Calculated properties

A Nb atom occupying a Ti lattice site in RuTi [Pm-3m, No. 221] was studied in DFT (r2SCAN) (remark: not checked against measurements), where its Nb impurity formation energy, referenced to bulk Nb and bulk Ti equals 1.03 eV.

A vacancy of Hf next to a vacancy of O in monoclinic HfO2 [P21/c] (on the O site with 3 Hf neighbours at a mean 2.08 Å, net spin 1 μB at charge -1 and 0 μB at charge -2) was studied in DD-r2SCAN (remark: one charge is never the lowest (negative U); the host also self-traps holes; such values missed their lab check), where its vertical emission energy for recombination of a valence band hole with the defect in charge state -2 equals 0.55 eV and its vertical photoionization energy for hole emission from charge state -1 equals 3.73 eV.

Within harmonic transition-state theory on rev-vdW-DF2, the reaction CH3CH2I* → CH2CH2I* + H* on Ru(0001) precovered with 2.0 CH2CHCHCH2 per nm² (1.02 nm² cell) (remark: this method missed its lab check on clean surfaces' barriers; any barrier to entering the layer is left out; the saddle is mainly another motion than the bond's breaking; further bonds break past the saddle) is found to have a log10 of the unblocked reaction probability per gas-surface encounter at 300 °C (no blocking by the layer) of 0.0.

[Pd(C3H4N2)(H2O)3]^2+ + C3H4N2 <=> [Pd(C3H4N2)2(H2O)2]^2+ + H2O (aqueous) (ligand, in any protonation state: pyrazole) was studied in ωB97M-V/SMD//B3LYP-D4 with no outer waters (remark: this method missed its lab check; the method's mean absolute error on like measurements is 9.3 log units), where its base-10 logarithm of the binding constant K at 25 °C equals 8.9 and its standard reaction Gibbs energy at 25 °C equals -51.1 kJ/mol.

A Bi atom occupying a Si lattice site in β-Si3N4 (charge -2, spin 1/2, about Cs symmetry, nucleus: Si with 4 N at 1.71 to 1.74 Å, 5.66 Å from the atom with the most spin, mean of 2 alike) was studied in DD-PBE0 on HSE06 geometries (remark: the isotropic part lacks core polarization), where its Fermi-contact hyperfine coupling a for silicon-29 equals -3.36 MHz and its ²⁹Si dipolar hyperfine coupling T (A∥ = a_iso + 2T) equals -0.18 MHz.

Within RPBE//rev-vdW-DF2, SiH3OC(CH3)(CHC(CH3)(O))* → acac* + SiH3* on Pt(111) (acac: acetylacetonate) (remark: a lower, chelated state may have been missed; the path may rise further; it probably has a faster way to split; only an estimate, as no saddle converged; further bonds break past the saddle; the reactant is unbound in this method, so this means little; the top lies below the separated reactants or products) is found to have a reaction barrier measured from the adsorbed reactant of -0.06 eV.

Within r2SCAN+rVV10, W on Ir(111)-supported pseudomorphic bilayer Pt (one adatom) (remark: not checked against measurements; the added element's arrangement is assumed) is found to have an adatom migration barrier for hopping in the most favourable direction of 0.169 eV and an activation energy for adatom exchange with a surface atom of 0.724 eV.

An O atom (bonded to 1 Ga and 2 Zn; 2.64 Å from the defect) at an O vacancy holding two H (charge 0; as two H on metals; the missing O was bonded to 1 Ga and 3 Zn; nearest metals Zn at 1.6 Å, Ga at 2.0 Å, Zn at 2.2 Å, Zn at 2.3 Å and Ga at 3.3 Å) in Ga-Zn-O in the amorphous phase (Ga:Zn at. ratio 1:5) was studied in DFT (r2SCAN) (remark: such values missed their lab check; a learned potential made the glass), where its ¹⁷O quadrupole coupling constant (C_Q) equals 5.72 MHz and its η (EFG) equals 0.07.